Simulation summary

compound	system	theory	result
H2O adsorbed on Ru(10-15) precovered with 1.8 acac per nm²	1.69 nm² cell, acac: acetylacetonate	rev-vdW-DF2	shortest interfacial O–Ru bond, adsorbate O to surface Ru 2.18 Å; longest oxygen-hydrogen bond length in the adsorbate 1.03 Å
methanol adsorbed on clean RuAl(110)	molecular adsorption, coverage 1.00 nm⁻²	RPBE	closest bonding distance of adsorbate O to surface Ru 2.42 Å
iPrOH adsorbed on bare RuO2(110)	coverage 0.85 per nm², intact	vdW-DF2	closest bonding distance of adsorbate O to surface Ru 2.21 Å